Computed values

crystal; case; functional; remark; ¹¹⁵In C_Q [MHz]
amorphous indium-zinc oxide (2:1 In:Zn); "In atom (bonded to 5 O; 2.43 Å from the defect) at an O vacancy (charge +2; the missing O was bonded to 3 In and 1 Zn; nearest metals Zn at 2.1 Å, In at 2.4 Å, In at 2.5 Å, In at 3.0 Å and Zn at 3.7 Å)"; LAK on r2SCAN geometries; "such values missed their lab check, which had only other elements; a learned potential made the glass; includes a lasting rearrangement of the glass"; 293